CrAg2BaS4 in I222 by r2SCAN => second-order elastic constant C44 13.4 GPa, second-order elastic constant C55 13.5 GPa, second-order elastic constant C66 21.1 GPa